DFT results

Formula & System & Method & Remark & Result \\
\hline
hydroxylated monoclinic HfO2(-111), with 2.3 terminal OH and 2.3 bridging OH per nm² & C atom (bonded to 3 H and Si; one of 3 alike) of intact adsorbed SiHMe3, coverage 0.76 per nm² & HSE06 ΔSCF on r2SCAN+rVV10 geometries & its lab check passed, but had no case like this & core-level C 1s binding energy (from the vacuum level of the adsorbate-free surface, calibrated to one measured line) 289.62 eV \\
α-cristobalite SiO$_2$(101) slab with single (Q3) silanols at a coverage of 4.9 nm⁻² & C atom (in C7H11HfO2; bonded to 3 H and C) of the adsorbed product of the step O-Hf(MeCp)2(OMe)* + H2O → O-Hf(MeCp)(OH)(OMe)* + MeCpH (earlier: Hf(MeCp)2Me(OMe) binds at O-H and loses Me as CH4), coverage 0.61 per nm² & PBEsol ΔSCF on r2SCAN+rVV10 geometries & its lab check passed, but had no case like this; the product may have lower forms & core-level C 1s binding energy (from the vacuum level of the adsorbate-free surface, calibrated to one measured line) 290.59 eV \\
clean α-Al$_2$O$_3$(0001) surface & C atom (in CH3; bonded to 3 H, and to Al of the surface) of reacted SiHMe3 (split into C2H7Si (on Al and O) and CH3 (on Al)), coverage 0.73 per nm² & HSE06 ΔSCF on r2SCAN+rVV10 geometries & its lab check passed, but had no case like this; other products may be lower & core-level C 1s binding energy (from the vacuum level of the adsorbate-free surface, calibrated to one measured line) 288.14 eV \\
Mo(110), with half a layer of O in threefold hollows (2×1) & C atom (in C8H10O2Ru; bonded to 2 H, C and Ru; one of 2 alike) of reacted tricarbonyl(2,3-dimethylbutadiene)ruthenium (split into C8H10O2Ru (on Mo and O) and CO (on Mo)), coverage 0.89 per nm² & PBEsol ΔSCF on r2SCAN+rVV10 geometries & its lab check passed, but had no case like this; other products may be lower & core-level C 1s binding energy (from the Fermi level, calibrated to one measured line) 283.97 eV \\
adsorbate-free Cu (111) facet & C atom (in CH3S; bonded to 3 H and S; one of 2 alike) of reacted Me2S2 (split into 2 × CH3S (on Cu)), coverage 1.14 per nm² & PBEsol ΔSCF on r2SCAN+rVV10 geometries & its lab check passed, but had no case like this; other products may be lower & core-level C 1s binding energy (from the Fermi level, calibrated to one measured line) 284.46 eV \\
clean TiN(100) surface & C atom (bonded to H, 2 C and Pt) of intact adsorbed Pt(MeCp)Me3, coverage 0.86 per nm² & PBEsol ΔSCF on r2SCAN+rVV10 geometries & its lab check passed, but had no case like this; partly dissociated, with a bond stretched by over 18% & core-level C 1s binding energy (from the Fermi level, calibrated to one measured line) 284.42 eV \\
bare Si(100) in the p(2×2) buckled-dimer reconstruction & C atom (in CH3S; bonded to 3 H and S) of reacted MeSH (split into CH3S (on Si) and H (on Si)), coverage 0.85 per nm² & r2SCAN ΔSCF on r2SCAN+rVV10 geometries & its lab check passed, but had no case like this; other products may be lower & core-level C 1s binding energy (from the vacuum level of the adsorbate-free surface, calibrated to one measured line) 290.10 eV \\
bare Ge(100) in the p(2×2) buckled-dimer reconstruction & C atom (bonded to 3 H and O) of intact adsorbed MeOH, coverage 0.78 per nm² & HSE06 ΔSCF on r2SCAN+rVV10 geometries & less sure, as electrons probably drifted into a level that the hole pulls down & core-level C 1s binding energy (from the vacuum level of the adsorbate-free surface, calibrated to one measured line) 291.76 eV \\
bare Ru(0001) & C atom (bonded to 2 H and 2 C; one of 2 alike) of intact adsorbed BuOH, coverage 0.99 per nm² & RPBE ΔSCF on r2SCAN+rVV10 geometries & its lab check passed, but had no case like this & core-level C 1s binding energy (from the Fermi level, calibrated to one measured line) 284.61 eV \\
β-Si3N4(0001) with 6.0 NH2 and 6.0 NH per nm² & C atom (in C5H13O2Si; bonded to 3 H and O; 2.1 Å above the adsorbate-free surface's top heavy atom) of the adsorbed product of the step N-H* + Si(nPr)(OMe)3 → N-Si(nPr)(OMe)2* + MeOH, coverage 0.67 per nm² & r2SCAN ΔSCF on r2SCAN+rVV10 geometries & its lab check passed, but had no case like this; the product may have lower forms & core-level C 1s binding energy (from the vacuum level of the adsorbate-free surface, calibrated to one measured line) 290.63 eV \\
bare Ir(111) & C atom (bonded to H and 2 C, and to Ir of the surface; C-C 1.49 to 1.51 Å, C-surface Ir 2.08 Å; one of 2 alike) of intact adsorbed CoCp2, coverage 0.98 per nm² & r2SCAN ΔSCF on r2SCAN+rVV10 geometries & its lab check passed, but had no case like this; partly dissociated, with a bond stretched by over 18% & core-level C 1s binding energy (from the Fermi level, calibrated to one measured line) 283.66 eV \\
adsorbate-free W (110) facet & C atom (in C5MoO5; bonded to O and Mo; one of 3 alike) of the adsorbed product of the step Mo(CO)6 → Mo(CO)5* + CO*, coverage 0.88 per nm² & PBEsol ΔSCF on r2SCAN+rVV10 geometries & its lab check passed, but had no case like this; the product may have lower forms & core-level C 1s binding energy (from the Fermi level, calibrated to one measured line) 285.91 eV \\
bare RuAl(110) & C atom (bonded to 2 H, C and Zn, and to Ru of the surface; one of 2 alike) of intact adsorbed ZnEt2, coverage 1.00 per nm² & r2SCAN ΔSCF on r2SCAN+rVV10 geometries & its lab check passed, but had no case like this; at best metastable, as a reacted form is lower & core-level C 1s binding energy (from the Fermi level, calibrated to one measured line) 283.62 eV \\
bare amorphous InGaZnO4 & C atom (in C2H3O2; bonded to 3 H and C) of reacted acetic acid (split into C2H3O2 (on In and Zn) and H (on O)), coverage 0.86 per nm² & r2SCAN ΔSCF on r2SCAN+rVV10 geometries & its lab check passed, but had no case like this; one small patch, and a learned potential made the glass; other products may be lower & core-level C 1s binding energy (from the vacuum level of the adsorbate-free surface, calibrated to one measured line) 291.18 eV \\
hydroxylated wurtzite ZnO(0001), with 5.6 bridging OH per nm² & C atom (in C2H6Ga; bonded to 3 H and Ga; one of 2 alike) of the adsorbed product of the step O-H* + GaMe3 → O-GaMe2* + CH4, coverage 0.92 per nm² & PBEsol ΔSCF on r2SCAN+rVV10 geometries & its lab check passed, but had no case like this; the slab has an unscreened polarization field; the slab's own field lowers the top's lines by roughly 0.2 eV against the substrate's; the product may have lower forms & core-level C 1s binding energy (from the vacuum level of the adsorbate-free surface, calibrated to one measured line) 287.06 eV \\
gaseous (bis(trimethylsilyl)amido)diethylindium (InEt2(hmds)) & C atom (bonded to 3 H and Si; C-Si 1.88 Å; one of 4 alike), isolated molecule & PBEsol ΔSCF on r2SCAN+rVV10 geometries & its lab check passed, but lacked some of these elements & core-level C 1s binding energy (from the vacuum level, calibrated to one measured line) 289.31 eV; core-level C 1s binding-energy shift (relative to C bonded to 4 H in gaseous CH4) -1.53 eV \\
bare Co(0001) & C atom (in CH3; bonded to 3 H, and to 3 Co of the surface) of reacted AlMe2Cl (split into CH3Al (on Co), CH3 (on Co) and Cl (on Co)), coverage 1.19 per nm² & PBEsol ΔSCF on r2SCAN+rVV10 geometries & its lab check passed, but had no case like this; other products may be lower & core-level C 1s binding energy (from the Fermi level, calibrated to one measured line) 283.93 eV \\
uncovered (111) face of CoSi$_2$ with a terminal silicon–cobalt–silicon trilayer & C atom (bonded to O and 2 C, and to Si of the surface) of intact adsorbed hexafluoroacetylacetone (enol), coverage 0.91 per nm² & PBEsol ΔSCF on r2SCAN+rVV10 geometries & its lab check passed, but had no case like this & core-level C 1s binding energy (from the Fermi level, calibrated to one measured line) 285.67 eV \\